silicon, Ni$_{Si}$ defect, charge +1, spin 1/2, about C3v symmetry, nucleus: Si with 1 Ni at 2.28 Å and 3 Si at 2.36 Å, 2.28 Å from the atom with the most spin by HSE06 (remark: sensitive to the k-mesh; the isotropic part lacks core polarization) → ²⁹Si A-tensor principal component of least magnitude -86.7 MHz, intermediate-magnitude principal value of the ²⁹Si hyperfine tensor -86.7 MHz, ²⁹Si HF tensor principal value A$_{ii}$ (largest in magnitude) -178 MHz